With rev-vdW-DF2, we obtain for HNEtMe adsorbed on bare NiSi(010), in the setting Pnma, whose b is the shortest axis (coverage 0.89 per nm², intact) (remark: may include a relaxation of the slab itself; the thin slab distorts; the surface is metastable, as it has a lower form) a min. d(N–Si), adsorbate N to surface Si of 1.98 Å.